r2SCAN+rVV10 predicts that an F atom (bonded to Ga and In of the surface) of reacted NF3 (split into F2N (on As) and F (on Ga and In)) on clean In₀.₅Ga₀.₅As(110) (coverage 0.69 × 10¹⁴ cm⁻²) (remark: the alloy is an ordered stand-in; other products may be lower) has a bond length F-Ga (to the surface) of 1.88 Å, a bond length F-In (to the surface) of 2.26 Å and a height above the adsorbate-free surface's top heavy atom of -1.2 Å.